Compound & Symmetry & Functional & Result \\
\hline
RuSb$_{4}$ & C2/c & r2SCAN+rVV10 & nearest-neighbour Ru–Sb distance 2.60 Å \\
SnRh$_{4}$Hf$_{2}$Mg & R$\bar{3}$m & DFT (r2SCAN) & magnetic moment per atom 0.12 Bohr magnetons per atom \\
BeBrCl & Ima2 & r2SCAN+rVV10 shifted to the HSE06 gap & direct absorption onset at α = 1 μm⁻¹ 7.26 eV; calculated onset energy in excess of the band gap E$_{g}$ 0.22 eV; direct absorption onset at α = 10 μm⁻¹ 7.72 eV; direct-transition absorption coefficient α(589 nm) 0.00 per μm; photovoltaic efficiency limit of a 0.5 μm film from direct optical transitions 0.0 % \\
LiBF$_{4}$·H$_{2}$O & Pnna & DFT (r2SCAN) & m*$_{h}$,b 12 m_e; effective hole mass along the crystallographic c axis 38 m_e; a-axis hole effective mass 48 m_e \\
Pd$_{12}$Zr$_{3}$Sc & P4/mmm & DFT (r2SCAN) & interband imaginary permittivity ε″ at 0.5 eV 1.8; interband imaginary permittivity ε″ at 0.75 eV 2.8; interband imaginary permittivity ε″ at 1 eV 4.6; interband imaginary permittivity ε″ at 1.25 eV 8.6; interband imaginary permittivity ε″ at 1.5 eV 17; interband imaginary permittivity ε″ at 2 eV 43 \\
Dy2Tc2O7 & Fd-3m & DFT (r2SCAN) & average Bader volume of Dy 13.1 Å3; average Bader volume of Tc 10.9 Å3; average Bader volume of O 12.1 Å3 \\
fluorite-type yttrium dihydride & - & DFT (r2SCAN) & reflectivity for light of wavelength 450 nm 29 %; reflectivity for light of wavelength 550 nm 23 %; reflectivity for light of wavelength 633 nm 12 %; reflectivity for light of wavelength 650 nm 9 % \\
BaTlIO$_{6}$ & P$\bar{3}$1c & DFT (r2SCAN) & EFG V$_{zz}$ (Tl) 17.9 ×10²¹ V/m²; η$_{Q}$(Tl) 0.00; EFG V$_{zz}$ (Ba) -7.08 ×10²¹ V/m²; η$_{Q}$(Ba) 0.00; magnitude of e²qQ/h at the Ba site 40.4 MHz; position of the highest-frequency peak in the barium NQR spectrum 20.2 MHz \\